Q: What does DFT (PBE) give for hexagonal HfWN₂ in P6̄m2, #187?
A: The a-axis length is 2.947 Å and the unit-cell parameter c is 5.898 Å.